First-principles data

Calculations on selenium replacing fluorine (3-fold site) in tetragonal KH4F5 (I4_1/a) (1 of 20 replaced) with hybrid DFT (HSE06) yield a substitution energy of 5.12 eV.
Calculations on TiPd4Ni3Ge4 (P-42m) with DFT (PBEsol) (remark: without LO-TO splitting) yield a highest zone-center phonon of 307 cm⁻¹.
In experiments on Mg2GeO4 (spinel, Fd-3m), the optical gap is 5.1 eV (film, spectroscopic ellipsometry). With HISS, we obtain for the (010) facet of orthorhombic Mg2GeO4 (Pbam) (d_slab = 18.0 Å) a computed band gap of 6.20 eV.
Calculations on antimony replacing tin (site 3 of 3) in monoclinic TiSn3S4Se4 (Pm) (1 of 6 replaced) with DFT-LDA (remark: doubtful: it includes the strain energy of another functional's geometry) yield a substitution energy of 0.67 eV.
Calculations on orthorhombic Ca4Al3Si (Pmm2) with AM05 yield a density of states within about 0.4 eV of the Fermi level of 0.624 states/eV per atom.
With AM05, we obtain for tetragonal BaMgPH (P4/nmm) a computed band gap of 1.43 eV.
Calculations on the (10-10) facet of hexagonal HfPo (P6_3/mmc) (d_slab = 12.8 Å) with DFT (PBEsol) (remark: doubtful: the cells may differ in a second way, such as a distortion that only some of them made, so their differences needn't come from the stated change) yield a work function of 3.67 eV.
With hybrid DFT (HSE06), we obtain for cadmium replacing indium (next to 4 Ga and 8 In) in tetragonal In6GaBi (P4/mmm) (1 of 24 replaced) a density of states within about 0.4 eV of the Fermi level of 0.386 states/eV per atom.
With r²SCAN+SOC, we obtain for a neutral Mo vacancy (3-fold site) in Ta3Mo3Al2C4 (P-3m1) (48-atom cell) a density of states within about 0.4 eV of the Fermi level of 0.391 states/eV per atom.
Calculations on the (100) surface of NaPSe3 (P-1) (11.8 Å film) with DFT (r2SCAN) yield a computed smallest direct gap of 1.692 eV.
Calculations on the (001) surface of TlHfSe2Cl (P21/m) (8.5 Å film) with DFT (PBEsol) yield an electron affinity of 4.62 eV.
Calculations on a neutral phosphorus-on-antimony antisite (site 1 of 2) in orthorhombic B4PAsSb2 (Pmm2) (cell size N_atoms = 64) with DFT (r2SCAN) yield a mean outward shift of the defect site's first shell of neighbours of -0.218 Å and a largest shift of a host atom of 0.234 Å.
Calculations on the (10-10) surface of ZrCoC (P-62m) (20.6 Å film) with DFT (r2SCAN) yield a density of states within about 0.2 eV of the Fermi level of 0.259 states/eV per atom, a spin polarisation near the Fermi level of -17.32 % and a largest spin moment on one atom of 1.589 μB.
With DFT (r2SCAN), we obtain for triclinic Mg2Al3GaS4Se4 (P1) a formation energy of -1.22 eV per atom.
With DFT (r2SCAN), we obtain for arsenic replacing selenium (next to 2 Cd and 4 Mg) in monoclinic Mg2Cd4S3Se3 (P2/m) (1 of 6 replaced) a substitution energy of 2.41 eV.
Calculations on monoclinic AlGe13C2 (Cm) (near configuration) with DFT (PBEsol) yield a density of states within about 0.4 eV of the Fermi level of 0.156 states/eV per atom and an interaction energy of the pair (negative for attraction) of 0.624 eV.